First-principles data

SnSi3C4 (space group P-43m), at 8 GPa
functional: GW (G₀W₀@PBE)
calculated minimum direct energy gap: 2.529 eV

CaFCl (space group P6₃/mmc), [11̄00] axis strained by +1.5%, remaining dimensions unchanged
functional: HSE06@PBE
calculated minimum direct energy gap: 7.119 eV

HfPtS4 (space group P2/m), -1.6% uniaxial strain along [001]
functional: HSE06@PBE
calculated minimum direct energy gap: 1.719 eV

zinc-blende GeC (space group F-43m)
functional: PBE0@PBE
calculated minimum direct energy gap: 5.248 eV

cubic SrTiO₃ (space group Pm3̄m)
functional: LAK
calculated minimum direct energy gap: 2.820 eV
observed: smallest direct gap = 3.75 eV (cubic perovskite, Γ-Γ)

ordered Sn₀.₂₅Si₀.₂₅Ge₀.₅ (space group Pmm2)
functional: HSEsol
remark: doubtful: the gap is so narrow that the bands may be crossed or inverted
calculated minimum direct energy gap: 0.427 eV

ordered Sn₀.₅Si₀.₅O₂ (space group I4₁md)
functional: HSE06@PBE
calculated minimum direct energy gap: 4.563 eV

NbWReS6, sheet, +1% uniaxial strain in its plane, at right angles to a shortest lattice vector
functional: HSE06@PBE
calculated minimum direct energy gap: 1.865 eV

GaSc₅N₆ (space group Amm2), (001) plane strained biaxially by -1.5%, remaining dimensions unchanged
functional: PBEsol
calculated minimum direct energy gap: 1.470 eV

Pb2AlNbO6 (space group Pmm2)
functional: r2SCAN
calculated minimum direct energy gap: 1.672 eV

ordered Hg₀.₅Zn₀.₅S (space group P6₃mc), [11̄00] axis strained by +2.25%, remaining dimensions unchanged
functional: PBE
calculated minimum direct energy gap: 0.285 eV

low kalsilite (KAlSiO₄), (112̄0) plane strained biaxially by -1%
functional: HSE06@PBE
calculated minimum direct energy gap: 6.435 eV

TiSn₂S₅Se (space group P3m1), +2.25% [0001] uniaxial strain
functional: HSEsol
remark: doubtful: the step to a band edge, which was taken from another method's bands, may not hold here
calculated minimum direct energy gap: 0.875 eV

tetragonal TlInTe₂
functional: PBEsol
calculated minimum direct energy gap: 0.649 eV

Bi2Te3, sheet
functional: PBE0@PBE
calculated minimum direct energy gap: 2.427 eV

Tl2Ga2SeTe3 (space group Fmm2), +1% biaxial strain in the (100) plane
functional: LDA
remark: doubtful: the gap is so narrow that the bands may be crossed or inverted
calculated minimum direct energy gap: 0.124 eV

Sr₂TiPbO₆ (space group Amm2), under 6 GPa pressure
functional: HSEsol
calculated minimum direct energy gap: 3.152 eV

AlB2N2P (space group Cm)
functional: mBJ
calculated minimum direct energy gap: 2.557 eV

ordered Ge₁.₅Si₁.₅N₄ (space group P6̄)
functional: LAK
calculated minimum direct energy gap: 4.029 eV

AlInO3 (space group R3c), +0.8% biaxial strain in the (0001) plane
functional: PBEsol
calculated minimum direct energy gap: 2.320 eV

cubic SrZrO3 (space group Pm-3m), at 7.5 GPa
functional: LAK
calculated minimum direct energy gap: 4.413 eV

BVO4 (space group I-4), +1.6% uniaxial strain along [110]
functional: HSEsol
calculated minimum direct energy gap: 4.382 eV

phenacite-type Ge₃N₄
functional: PBE
calculated minimum direct energy gap: 1.766 eV

ScSbI₆, two-dimensional (2D) nanosheet
functional: HSE06
calculated minimum direct energy gap: 3.092 eV